{"formula": "MoO2F2(g) + (CH3)2NNH2(g) → MoO2(CH3N(CH3)NH)F(g) + HF(g)", "xc": "CCSD(T)//ωB97X-D3(BJ)", "remark": "the same calculation in ωB97M-V missed its lab check on transition metals' reaction enthalpies", "enthalpy of reaction at 298 K [kJ/mol]": -12.3}
{"formula": "a single Cl adatom on bare WC(0001), ending in W", "xc": "r2SCAN+rVV10", "remark": "not checked against measurements", "adsorption energy relative to the free atom (negative = bound) [eV]": -4.815}
{"formula": "β-Si3N4(0001) with respective NH2 and NH surface densities of 6.0 and 6.0 nm⁻²", "case": "reaction N-H* + P(NMe2)3 → N-P(NMe2)2* + HNMe2 (first ligand exchange), 1.50 nm² cell", "xc": "RPBE//r2SCAN+rVV10", "remark": "r2SCAN+rVV10 missed its lab check on barriers", "transition-state energy above the adsorbed reactants [eV]": 2.38, "transition-state energy relative to the separated reactants [eV]": 2.65, "back-reaction barrier from the surface-bound products [eV]": 2.22, "overall barrier height including desorption, max(Ej − Ei) over all states i and later states j [eV]": 2.65}
{"formula": "mono-Br-terminated Ge(100)-(2×1) (one Br bonded to each dimer atom)", "case": "etch step (*Ge)2(*GeBr)GeBr + Cl(g) → (*Ge)2GeBrCl + *GeBr• (Cl• breaking the Ge-Ge dimer bond), 1.28 nm² cell", "xc": "r2SCAN+rVV10", "remark": "its electronic state is in doubt", "ΔZPE‡ (relative to the start of the reaction path) [eV]": -0.01}
{"formula": "substitutional Sn impurity at a lattice site 4.4 Å beneath the (10-11) surface of Ru", "xc": "r2SCAN+rVV10 on rescaled rev-vdW-DF2 geometries", "remark": "the same calculation in rev-vdW-DF2 missed its lab check on pure metals", "substitutional energy of Sn at the Ru site (reference states: crystalline α-Sn and Ru) [eV]": 0.68}
{"formula": "Ta2N (tantalum heminitride)", "sg": "P-31m", "case": "Br bound to the Ta vacancy", "xc": "PBEsol on rescaled r2SCAN geometries", "remark": "not checked against measurements; the lowest interstitial has a host atom off its site, which may take a high barrier to reach; in the undisturbed crystal it would dissolve less, bind to vacancies more strongly and perhaps move faster; the small cell strains the interstitial, raising its energy", "log₁₀ cv for 50% Br trapping at 100 °C (cv in vacancies per host atom)": -80.2, "log₁₀ cv for 50% Br trapping at 400 °C (cv in vacancies per host atom)": -44.5, "log₁₀ cv for 50% Br trapping at 800 °C (cv in vacancies per host atom)": -28.0}
{"formula": "InGaZnO4 (indium gallium zinc oxide)", "sg": "P2/m", "case": "substitutional Li on the Zn site adjacent to the F interstitial, with its cations ordered, net spin 3 μB at charge +1 and 2 μB at charge 0, in a metastable form at charge 0", "xc": "HSE06", "remark": "the same atoms are lower as another defect; from an extrapolated curve; such barriers missed their lab check, and real ones can be far lower", "classical electron capture barrier at charge +1 from the configuration coordinate diagram [eV]": 0.33, "Marcus electron-capture barrier, q = +1 [eV]": 0.67, "classical hole trapping barrier from configuration-coordinate potential energy curves, defect charge 0 before capture [eV]": 0.11, "nonradiative hole capture barrier in the Marcus approximation, charge state 0 before capture [eV]": 0.13}
{"formula": "bare Si0.5Ge0.5(100), with buckled dimers (p(2×2))", "case": "etch step (*Ge)(*GeF)(*Si)SiF → (*Ge)(*Si)SiF2 + *Ge (F moving from its neighbour; once the site has reacted with 1 F2), 1.22 nm² cell", "xc": "r2SCAN+rVV10", "remark": "one random arrangement of the alloy", "change in the slab's outward dipole per simulation cell on going from the unreacted surface to the saddle point [e Å]": 0.11, "TS Hirshfeld charge (reacting Si atom) [e]": 0.22, "TS Hirshfeld charge (reacting Ge atom) [e]": 0.15, "TS Hirshfeld charge (reacting F atom) [e]": -0.21, "shift in the cell's outward dipole moment in the adsorbed-product state, referenced to the surface before the step [e Å]": 0.20}
{"formula": "gaseous CHClI", "case": "name: chloroiodomethyl radical", "xc": "G0W0@ωB97X-D3(BJ)//ωB97X-D3(BJ)", "remark": "not checked against measurements", "vertical ionization energy from occupied level 13 (counted from the HOMO, degenerate levels as one) [eV]": 23.0, "vertical ionization energy from occupied level 14 (counted from the HOMO, degenerate levels as one) [eV]": 27.3}
{"formula": "As-site-doped BAs (F-43m) with 5.7×10²⁰ Te atoms per cm³ (1.56% of that sublattice)", "case": "periodic array of neutral dopants, at the undoped r2SCAN lattice, no spin-orbit coupling", "xc": "r²SCAN", "remark": "not checked against measurements", "ΔE_VBM (doped minus undoped, host cores aligned) [eV]": -0.028, "valence-band-edge spectral weight after doping [%]": 100, "Te character at the top of the valence band [%]": 0.9, "ΔE_CBM (doped minus undoped, host cores aligned) [eV]": -0.058, "unfolded spectral weight of the conduction band minimum [%]": 99, "Te character at the bottom of the conduction band [%]": 4.4}
{"formula": "otherwise H-covered Si(110)", "case": "band of the symmetric C-H stretch of CH3 bonded to Ge (one mode per cell) at the reacting site before the step CH3* + H* → CH4(g) (at two bonded surface atoms (Ge-CH3 and Ge-H)), 1.3 nm² cell", "xc": "rev-vdW-DF2", "mean bond distance of the stretching bonds [Å]": 1.099}
{"formula": "Ga2O3 in the amorphous state", "case": "Ga atom (bonded to 4 O; to 5 O without the defect; 2.50 Å from the defect) at interstitial H (charge -1; as a hydroxyl; nearest metals Ga at 2.3 Å, Ga at 2.3 Å, Ga at 2.4 Å, Ga at 2.5 Å and Ga at 2.9 Å)", "xc": "HSE06 on r2SCAN geometries", "remark": "such values missed their lab check; a learned potential made the glass; metals trap two of the electrons; includes a lasting rearrangement of the glass", "⁷¹Ga quadrupolar coupling constant C_Q [MHz]": 17.2}
{"formula": "amorphous In-Ga-Zn oxide (In:Ga:Zn = 3:2:1)", "case": "O atom (bonded to 3 In and 1 Ga; to 4 In without the defect; 1.91 Å from the defect) at an O vacancy (charge +2; the missing O was bonded to 1 In and 2 Ga; nearest metals In at 2.3 Å, Ga at 2.3 Å, Ga at 2.4 Å, In at 2.9 Å and In at 3.4 Å)", "xc": "r²SCAN", "remark": "such values missed their lab check; a learned potential made the glass; includes a lasting rearrangement of the glass", "¹⁷O QCC (C_Q) [MHz]": -2.52, "EFG asymmetry parameter η": 0.74}
{"formula": "Pd interstitial in a-InGaZnO4", "case": "charge +2, Fermi level at mid-gap, mean over cells' lowest sites", "xc": "HSE06 on r2SCAN geometries", "remark": "not checked against measurements; a learned potential made the glass", "incorporation energy relative to an isolated Pd atom [eV]": -3.65}
{"formula": "cluster of 5 nickel atoms on hydroxylated monoclinic HfO2(-111) with 2.3 terminal OH per nm² and 2.3 bridging OH per nm²", "case": "lowest form found, unreacted with the surface", "xc": "r2SCAN+rVV10", "remark": "this method missed its lab check", "binding energy per atom relative to isolated adatoms (positive = bound) [eV]": 0.41, "E_(N−1) + E1 − EN (adsorbed clusters and isolated adatom) [eV]": 0.64, "ΔE per atom relative to bulk metal [eV]": 1.69, "average binding energy per atom of the supported cluster, free-atom reference (positive = bound) [eV]": 3.16}
{"formula": "unfunctionalized (10-10) face of ZnO in the wurtzite structure", "case": "surface Zn atom (bonded to 4 O, and to Ti of the adsorbate; 1.4 Å below the adsorbate-free surface's top heavy atom) beside the adsorbed product of the step Ti(OiPr)4 → Ti(OiPr)3* + OiPr*, coverage 0.75 per nm²", "xc": "PBEsol ΔSCF on r2SCAN+rVV10 geometries", "remark": "its lab check passed, but had no case like this; the product may have lower forms", "EB(Zn 2p3/2) − EB(substrate Zn 2p3/2) [eV]": 0.64}
{"formula": "amorphous Ga-Zn oxide (Ga:Zn = 2:1)", "case": "O atom (neighbours Ga at 1.82 Å (which has 4 O), Ga at 1.89 Å (5 O), Ga at 2.00 Å (5 O)), defect-free, quenched sample 4, 1 eV broadening, energy scale calibrated to ZnO's measured peak", "xc": "r2SCAN with half a core hole", "remark": "such values missed their lab check; a learned potential made the glass", "O K-edge absorption threshold (taken at a cross-section of 0.25 Mb) [eV]": 532.95, "center of gravity of the O K-edge absorption from 528 to 548 eV [eV]": 539.37, "O K-edge XANES peak energy (peak 1 of 3) [eV]": 535.7, "position of the 2nd of 3 oxygen K-edge absorption peaks [eV]": 539.9, "O K-edge XAS peak energy E_peak (3rd of 3) [eV]": 544.4}
{"formula": "alpha-gallium mononitride", "case": "substitutional Li on the Ga site adjacent to substitutional Sn on the Ga site, charge -1, Cs symmetry, local vibrational mode: the 6th highest of 9, mainly a stretch of N-Li, in a phonon gap", "xc": "r²SCAN", "fractional contribution to the kinetic energy of the mode from one nitrogen atom located 2.03 Å from the defect lithium": 0.49, "fraction of the mode's kinetic energy localized on the defect's Li atom": 0.21, "mode kinetic energy fraction on N at 2.00 Å from the defect Li atom (higher value of 2 such neighbors)": 0.04, "fraction of the mode's kinetic energy on an N atom 2.00 Å from the defect's Li (smaller fraction of 2 such atoms)": 0.04, "fractional contribution to the kinetic energy of the mode from one nitrogen atom located 2.04 Å from the defect lithium": 0.04, "fraction of the mode's kinetic energy on a nearby Ga atom (larger contribution of 2 such atoms)": 0.02}
{"formula": "SiCl4* → SiCl3* + Cl* on the Si-terminated NiSi2(111) surface with 1.7 PF3/nm² preadsorbed", "case": "1.15 nm² cell", "xc": "harmonic transition-state theory on r2SCAN+rVV10//rev-vdW-DF2", "remark": "the same calculation in rev-vdW-DF2 missed its lab check on clean surfaces' barriers; only an estimate, as no saddle converged; may be too fast, as any rise to the separated fragments isn't counted", "log10(k1/s⁻¹), forward step, T = 200 °C": 5.7, "log10(k1/s⁻¹), forward step, T = 300 °C": 6.8, "log10(k1/s⁻¹), forward step, T = 400 °C": 7.6}
{"formula": "amorphous In-Ga-Zn oxide (In:Ga:Zn = 1:4:1)", "case": "O atom (bonded to 2 In and 1 Ga at 1.85 to 2.19 Å), defect-free, quenched sample 6", "xc": "r²SCAN", "remark": "such values missed their lab check; a learned potential made the glass", "¹⁷O QCC (C_Q) [MHz]": 5.09, "EFG asymmetry parameter η": 0.33}
{"formula": "amorphous In-Zn oxide (In:Zn = 1:5)", "case": "O atom (neighbours Zn at 1.89 Å (which has 3 O), Zn at 1.95 Å (4 O), Zn at 1.98 Å (4 O), Zn at 2.03 Å (4 O); 3.03 Å from the defect) at an O vacancy with one H 2.6 Å away (charge +1; as H on metal; the missing O was bonded to 1 In and 3 Zn; the metals nearest to the vacant site are Zn at 2.4 Å, Zn at 2.6 Å, Zn at 2.7 Å, In at 2.9 Å and Zn at 3.1 Å)", "xc": "HSE06 on r2SCAN geometries", "remark": "such values missed their lab check; a learned potential made the glass; includes a lasting rearrangement of the glass", "¹⁷O QCC (C_Q) [MHz]": 3.50, "EFG asymmetry parameter η": 0.63}
{"formula": "a Ga vacancy near the interface of SiO2 on GaN(1-100)", "case": "3.4 Å into the GaN from interface 2, at a site bonded to 4 N", "xc": "HISS", "remark": "one site in one model; the defect moves or rebonds away from this site; not converged with the cell's size; the same calculation in HSE06 missed its lab check", "energy of the +4/+3 transition level relative to the valence-band edge of GaN [eV]": 0.54}
{"formula": "protonolysis reaction ZrCl2F2(g) + HF(g) → ZrClF3(g) + HCl(g)", "xc": "ωB97X-D3(BJ)", "298 K reaction entropy at 1 bar [J/(mol K)]": -0.7, "zero-point energy correction to the reaction enthalpy [kJ/mol]": -4.5}
{"formula": "N2O(ads) → N2(ads) + O(ads) on Mo(110) at a Cl precoverage of 8.9 nm⁻²", "case": "1.12 nm² cell", "xc": "optB88-vdW//rev-vdW-DF2", "remark": "the same calculation in rev-vdW-DF2 missed its lab check on clean surfaces' barriers; the layer rearranges into a higher form than its reference, and a lower one may exist; the barrier may be far too high, as the path may not begin at the reactant's lowest pose", "reverse reaction barrier with respect to separately adsorbed products [eV]": 3.36}